Computed values

At the GGA-PBE level, Pb2TiSnO6 in P4/mmm (remark: doubtful) shows an effective mass of electrons of 0.75 mₑ.
At the r²SCAN level, ordered Mo₀.₅W₀.₅O₃ in #123 (remark: doubtful) shows an effective mass of electrons of 0.24 mₑ.
According to LDA, ordered PbS₀.₅Se₀.₅ in #160 has an effective mass of electrons of 0.49 mₑ.
According to PBE+D3(BJ), MgSnO₂ in #74 has an effective mass of electrons of 0.29 mₑ.
According to GGA-PBE, InGaO₃ in #8 (-1% axial strain in the [010] direction) has an effective mass of electrons of 0.18 mₑ.
According to r2SCAN+rVV10, ruthenium tetroxide (RuO₄) in #15 has an effective mass of electrons of 2.36 mₑ.
According to GGA-PBE, CaMnF₄ in #140 has an effective mass of electrons of 0.97 mₑ.
According to GFN1-xTB (tight binding), ordered Si₀.₅Ge₀.₅ in #8 (-0.8% axial strain in the [010] direction) (remark: doubtful: the gap is so narrow that the bands may be inverted) has an effective mass of electrons of 0.33 mₑ.
According to GGA-PBE, GaSc3O6 in R3 has an effective mass of electrons of 1.71 mₑ.
At the GGA-PBEsol level, GaAl3N4 in P-43m (+0.8% biaxial strain in the (001) plane) shows an effective mass of electrons of 0.45 mₑ.
According to PBE+D3(BJ), Si₂GeO₆ in #21 ((100) plane strained biaxially by -1%) has an effective mass of electrons of 0.54 mₑ.
At the r²SCAN level, Sr₂F₃Cl in #160 shows an effective mass of electrons of 0.52 mₑ.